First-principles data

## GeW2O7 (C2, no. 5)
r2SCAN+U+rVV10 results
maximum magnetic moment on an individual atom: 0.84 μB
magnetization: 0.00 T
ferromagnetic stabilization energy relative to the lowest competing magnetic order: -14 meV per magnetic atom

## ScWGe2 (Cmmm, no. 65)
r2SCAN results
magnetic moment per atom: 0.00 μB/atom

## zinc aluminum selenide (P-42c, no. 112)
r2SCAN results
theoretical density: 3.67 g/cm^3
signed distance to the hull of all other phases (positive above): 95 meV/atom
atomization energy per atom: 3.58 eV/atom
experimental value: ZnAl2Se4 (chalcopyrite type, I-4): density 4.37 g/cm³

## Gd2Zn2O5 (C2/m, no. 12)
r2SCAN results
theoretical minimum direct band gap: 2.63 eV

## silver aluminum telluride (Pmc21, no. 26), (010) face
r2SCAN results
VBM depth below vacuum: 4.96 eV

## RuAl2Sn4 (C2, no. 5)
r2SCAN results
formation enthalpy: -0.20 eV/atom

## Fe9Be9AlSi8 (I4mm), double counting: fixed, bands: r2scan, kelvin: 600
r2SCAN+DMFT at 600 K with a fixed double counting, paramagnetic results
charge gap of the paramagnetic DMFT solution: 0.0 eV
DMFT mass renormalization: 1.08
γ per formula unit (DMFT): 13.5 mJ/(mol K²)
maximum single-axis long-lived local moment of the paramagnetic phase from DMFT: 0.02 μB
maximum DMFT instantaneous local moment √⟨m_z²⟩: 1.50 μB

## B1 zinc oxide
r2SCAN results
theoretical density: 6.94 g/cm^3
signed distance to the hull of all other phases (positive above): 102 meV/atom
atomization energy per atom: 3.66 eV/atom
experimental value: density 6.91 g/cm³ (rock salt); ZnO (P63mc): cohesive energy 728.18 kJ/mol, or 3.7735 eV per atom (standard enthalpy of atomisation at 298 K)

## Y2WN4 (I4/mmm)
r2SCAN results
theoretical density: 7.58 g/cm^3
signed distance to the hull of all other phases (positive above): 137 meV/atom
atomization energy per atom: 6.35 eV/atom
density of states at the Fermi energy: 0.09 per eV per atom

## Co7Ge (Im-3m)
r2SCAN results
maximum magnetic moment on an individual atom: 2.10 μB
magnetization: 1.67 T
magnitude of the spin polarisation of the Fermi-level density of states: 58 %
ferromagnetic stabilization energy relative to the lowest competing magnetic order: 122.8 meV per magnetic atom

## BaZnSnSe4 (I222, no. 23)
r2SCAN results
atomic volume: 30.5 Å³ per atom

## In2TeS5 (P1)
r2SCAN+rVV10 results
atomic volume: 25.5 Å³ per atom

## CaSn2 (P63/mmc, no. 194)
r2SCAN+rVV10 results
modulus of rigidity (G): 22 GPa
E: 56 GPa

## PtSn3O5 (P2/c, no. 13)
r2SCAN+rVV10 results
formation enthalpy: -1.64 eV/atom

## NiZnAsBr (P-3m1, no. 164)
r2SCAN+rVV10 results
theoretical density: 5.64 g/cm^3
signed distance to the hull of all other phases (positive above): 172 meV/atom
atomization energy per atom: 3.17 eV/atom
density of states at the Fermi energy: 0.24 per eV per atom

## YCo2Al2B (P4/mmm)
r2SCAN results
modulus of rigidity (G): 96 GPa
E: 233 GPa